Computed values

| Compound | System | Functional | Remark | ⁷¹Ga quadrupolar coupling constant C_Q [MHz] |
|---|---|---|---|---|
| amorphous gallium zinc oxide with an atomic Ga:Zn ratio of 5:1 | Ga atom (bonded to 4 O at 1.81 to 1.91 Å), sample 7, generated by quenching, no defect introduced | HSE06 on r2SCAN geometries | such values missed their lab check; a learned potential made the glass | -23.9 |